First-principles data

Within r2SCAN meta-GGA, Sc₄Te₃Se [Cmmm, no. 65] is found to have a computed band gap with spin-orbit coupling of 0.00 eV.
Within r2SCAN meta-GGA, Sn₂Au₃Mg₈ [Cmmm, no. 65] is found to have a computed band gap with spin-orbit coupling of 0.00 eV.
Zn₁₅Ir [P-6m2, no. 187] was studied in r2SCAN meta-GGA, where its computed band gap with spin-orbit coupling equals 0.00 eV.
Ga₂PtNiSr [P4/nmm, no. 129] was studied in r2SCAN meta-GGA, where its computed band gap with spin-orbit coupling equals 0.00 eV.
Ca5AlTi3NbSi5O25 [P-1] was studied in HSE06 hybrid DFT, where its computed band gap with spin-orbit coupling equals 4.66 eV.
Within r2SCAN meta-GGA, Pt₆RhSb [P4/mmm, no. 123] is found to have a computed band gap with spin-orbit coupling of 0.00 eV.
Nb₂TaTi₈ [C2/m, no. 12] was studied in r2SCAN meta-GGA, where its computed band gap with spin-orbit coupling equals 0.00 eV.
Within r2SCAN meta-GGA, ScRhPtCu [Pmmm] is found to have a computed band gap with spin-orbit coupling of 0.00 eV.
Within r2SCAN meta-GGA, ScCu2Au [Pmmn] is found to have a computed band gap with spin-orbit coupling of 0.00 eV.
Within r2SCAN meta-GGA, SnInCu₂ [Pmm2, no. 25] is found to have a computed band gap with spin-orbit coupling of 0.00 eV.
SnNaCs₂Sb₂ [Ibam, no. 72] was studied in HSE06 hybrid DFT, where its computed band gap with spin-orbit coupling equals 0.00 eV.
Within HSE06 hybrid DFT, Au₂BaKH₆ [C2/c, no. 15] is found to have a computed band gap with spin-orbit coupling of 0.00 eV.
Ti3Pd4Au2 [P-1] was studied in r2SCAN meta-GGA, where its computed band gap with spin-orbit coupling equals 0.00 eV.
In₅Rh₆Ta [Cmmm, no. 65] was studied in r2SCAN meta-GGA, where its computed band gap with spin-orbit coupling equals 0.00 eV.
Pd₅Sb [C2/m, no. 12] was studied in r2SCAN meta-GGA, where its computed band gap with spin-orbit coupling equals 0.00 eV.
Within r2SCAN meta-GGA, AuIrCa₆Sr₂ [Fm-3m, no. 225] is found to have a computed band gap with spin-orbit coupling of 0.00 eV.
SnRh₅Mn₂B₂ [P4/mbm, no. 127] was studied in r2SCAN meta-GGA, where its computed band gap with spin-orbit coupling equals 0.00 eV.
Within r2SCAN meta-GGA, W₆NbZr [P4/mmm, no. 123] is found to have a computed band gap with spin-orbit coupling of 0.00 eV.
Zn₂CuHf [Cmcm, no. 63] was studied in r2SCAN meta-GGA, where its computed band gap with spin-orbit coupling equals 0.00 eV.
Cu₂AcKSb₂ [P-3m1, no. 164] was studied in HSE06 hybrid DFT, where its computed band gap with spin-orbit coupling equals 0.00 eV.
Ta₂P₅ [Pnma, no. 62] was studied in HSE06 hybrid DFT, where its computed band gap with spin-orbit coupling equals 0.00 eV.
Within r2SCAN meta-GGA, PtPdLaGe₂ [P4/nmm, no. 129] is found to have a computed band gap with spin-orbit coupling of 0.00 eV.
Ir₂SrSi₂ [Fddd, no. 70] was studied in r2SCAN meta-GGA, where its computed band gap with spin-orbit coupling equals 0.00 eV.
Within r2SCAN meta-GGA, Al₄Au₃PdLa₂ [P-4m2, no. 115] is found to have a computed band gap with spin-orbit coupling of 0.00 eV.